Task: estimate the rev-vdW-DF2 result for a two-dimensional (2D) nanosheet of PdNb2S6 (palladium niobium sulfide).
Answer: density of states within about 0.2 eV of the Fermi level 0.166 states/eV per atom